{"compound": "Hf3VS2Se6", "space_group": "Cm", "system": "neutral S vacancy defect (Va_S) (next to 1 Hf and 2 V), 36-atom host supercell", "method": "r²SCAN+D3(BJ)", "electronic DOS in a window of about ±0.4 eV centered on the Fermi energy [states/eV per atom]": 0.146, "spin polarization near E_F [%]": 93.76, "cell spin magnetic moment [μ_B]": 5, "maximum local spin moment [μ_B]": 1.956}
{"compound": "Zr2Si", "space_group": "I4/mcm", "method": "r2SCAN", "electronic DOS in a window of about ±0.4 eV centered on the Fermi energy [states/eV per atom]": 0.528}
{"compound": "NbW3S4Te4", "space_group": "Pm", "system": "As substituting for S (site 2 of 4), 1 in 8", "method": "HSE12s", "electronic DOS in a window of about ±0.4 eV centered on the Fermi energy [states/eV per atom]": 0.330}
{"compound": "Co3Cu5", "space_group": "R-3m", "system": "Pd on the Cu site (Pd_Cu) (next to 6 Co and 6 Cu), 5% Pd-doped", "method": "r2SCAN", "electronic DOS in a window of about ±0.4 eV centered on the Fermi energy [states/eV per atom]": 0.543, "spin polarization near E_F [%]": -48.76, "cell spin magnetic moment [μ_B]": 21.64, "maximum local spin moment [μ_B]": 1.889}
{"compound": "HfIrAl2", "space_group": "Cmcm", "method": "HSE06", "electronic DOS in a window of about ±0.4 eV centered on the Fermi energy [states/eV per atom]": 0.338}
{"compound": "MoReS4", "space_group": "Pc", "method": "r²SCAN+D3(BJ)", "electronic DOS in a window of about ±0.4 eV centered on the Fermi energy [states/eV per atom]": 0.464}
{"compound": "WMn2", "space_group": "Fd-3m", "system": "Fe on the Mn site (Fe_Mn), 1 out of 16", "method": "PBEsol", "electronic DOS in a window of about ±0.4 eV centered on the Fermi energy [states/eV per atom]": 1.252}
{"compound": "Sr3CaFe4O12", "space_group": "Amm2", "system": "K on the Sr site (K_Sr) (site 3 of 3), 1 out of 6", "method": "PBEsol", "electronic DOS in a window of about ±0.4 eV centered on the Fermi energy [states/eV per atom]": 0.257, "spin polarization near E_F [%]": -26.84, "maximum local spin moment [μ_B]": 2.501}
{"compound": "CoNi3Cu2Al6", "space_group": "Amm2", "system": "Si on the Al site (Si_Al) (next to 6 Al, 2 Cu and 6 Ni), 1 out of 12", "method": "SOGGA", "electronic DOS in a window of about ±0.4 eV centered on the Fermi energy [states/eV per atom]": 0.375}
{"compound": "Hf5TiCN5", "space_group": "Pm", "system": "neutral N vacancy defect (v_N) (site 1 of 5), 24-atom host supercell", "method": "r²SCAN+SOC", "electronic DOS in a window of about ±0.4 eV centered on the Fermi energy [states/eV per atom]": 0.316}
{"compound": "Ca2IrB", "space_group": "R3m", "method": "WC", "electronic DOS in a window of about ±0.4 eV centered on the Fermi energy [states/eV per atom]": 0.607}
{"compound": "Ti5Zn4Ga", "space_group": "P4/mmm", "method": "r2SCAN", "electronic DOS in a window of about ±0.4 eV centered on the Fermi energy [states/eV per atom]": 0.886}